| crystal | symmetry | case | theory | remark | result |
|---|---|---|---|---|---|
| intermetallic RhAl | Pm-3m | K diffusion by exchange with a vacancy, substituting for Al, as a complex with a vacant Al site | PBEsol on r²SCAN geometries | the same calculation in r2SCAN missed its lab check; an upper bound | activation energy for diffusion with a frozen-in vacancy concentration 2.01 eV |
| alpha-Al2O3 | R-3c | N interstitial defect, total magnetic moment 1 μB for q = 0 and 0 μB for q = -1, metastable configuration at q = -1 | DFT (r2SCAN) | such barriers missed their lab check, and real ones can be far lower | Eb,n (classical, CC diagram, q = 0 before capture) 0.99 eV; electron capture barrier from Marcus theory (initial charge state 0) 0.95 eV; classical hole-capture energy barrier from the crossing of the configuration-coordinate curves, initial charge -1 0.57 eV; Eb (Marcus), hole capture, q = -1 0.44 eV |
| pristine (111) facet of Pt | - | ordered monolayer of the phosphonic acid C6H7O3P (R-PO(OH)2 → RPO3* + H2, R = phenyl) | optB88-vdW on rev-vdW-DF2 geometries | this kind of calculation missed its lab check | grafting density giving the lowest per-molecule energy (of 3.75, 4.28 and 5) 5.00 molecules/nm² |
| RhSi | Pnma | Co migration by the interstitial mechanism, axes b < a < c | optB86b-vdW on r²SCAN geometries | not checked against measurements | migration energy along [010] 1.84 eV; barrier to migration parallel to the (100) plane 2.63 eV; activation energy for migration in three dimensions 2.63 eV; formation energy of the highest transition state for Co migration, referenced to bulk Co 3.34 eV |
| non-crystalline In-Ga oxide of metal composition In:Ga = 1:5 | - | O atom (bonded to 1 In and 2 Ga; 2.79 Å from the defect) at an O vacancy holding one H (charge -1; as H on metal; the missing O was bonded to 1 In and 2 Ga; nearest metals In at 1.9 Å, Ga at 2.0 Å, Ga at 2.8 Å, Ga at 3.5 Å and Ga at 3.6 Å) | DFT (r2SCAN) | such values missed their lab check; a learned potential made the glass; it may ionize in a larger cell; metals trap two of the electrons, and in HSE06 such forms are almost never as stable as charge +1 | ¹⁷O NMR quadrupolar coupling parameter C_Q 5.76 MHz; quadrupole asymmetry parameter η 0.35 |
| tantalum aluminum carbide (Ta2AlC) | P63/mmc | Ge diffusion by exchange with a vacancy, substituting for Al, as a complex with a vacant Al site | DFT (r2SCAN) | this method missed its lab check | activation energy for diffusion with a frozen-in vacancy concentration 0.47 eV |
| Ga vacancy in the interface region of an Al2O3 overlayer on Ga-terminated GaAs(001) | - | 0.8 Å into the GaAs from interface 1, the upper cation-terminated (001) face of GaAs against Al2O3, site bonded to 2 As + 2 O | hybrid DFT (HSE06) | one site in one model; this method missed its lab check | isotropic part of the 75As hyperfine tensor at the atom with the largest spin, charge state -2 153.4 MHz |
| pristine cobalt (0001) substrate | - | surface Co atom (bonded to 9 Co, and to In of the adsorbate; level with the adsorbate-free surface's top heavy atom; one of 2 alike) beside reacted InCl3 (split into In (on Co) and 3 × Cl (on Co)), surface coverage 1.19 nm⁻² | r²SCAN+rVV10 | other products may be lower | min. Co-Co bond distance 2.38 Å; longest Co–Co bond length 2.46 Å; r(Co_surf–In_ads) 2.62 Å |
| bare 4H-SiC(11-20) | - | C atom (bonded to 2 H, C and S) of intact adsorbed EtSH, surface coverage 0.93 nm⁻² | r²SCAN on r²SCAN+rVV10 geometries | at best metastable, as a reacted form is lower; less sure, as electrons probably drifted into a level that the hole pulls down | net Bader charge of the core-ionized carbon atom, core-hole charge included -1.08 e; screening electrons gained by the adsorbate with the core hole (Bader count, which overstates charge transfer) 0.31 |
| diamond-cubic Ge | Fd-3m | C on Ge's site next to interstitial F, at the measured lattice, charge +1, Cs symmetry, local vibrational mode: the 2nd highest of 4 | DFT (r2SCAN) | - | wave number within the harmonic approximation 544 cm-1; harmonic wavenumber for a supercell of 64 lattice sites with single-k-point sampling 544 cm-1; ω_harm (¹²C → ¹³C at the defect's C) 527 cm-1 |
| clean TiN(100) surface | - | C atom (in C9H21O3Ti; bonded to 3 H and C; one of 6 alike) of the adsorbed product of the step Ti(OiPr)4 → Ti(OiPr)3* + OiPr*, surface coverage 0.86 nm⁻² | r²SCAN+rVV10 | not fully relaxed in its magnetic state; the product may have lower forms | carbon–hydrogen bond length 1.09 Å; d(C–C) 1.52 Å; perpendicular height above the outermost heavy atom of the adsorbate-free substrate 3.4 Å |
| transition state for the gas-phase protolysis reaction Si(CH3)4 + PH3 → CH3Si(CH3)2PH2 + CH4 | - | on the singlet potential energy surface | ωB97X-D3(BJ) | - | r_Si–C (breaking bond) 2.21 Å; order of the breaking silicon-carbon bond from Mayer analysis 0.52; r_H–P (breaking bond) 1.96 Å; order of the breaking hydrogen-phosphorus bond from Mayer analysis 0.33; forming Si–P bond length 2.73 Å; MBO of the forming Si–P bond 0.44 |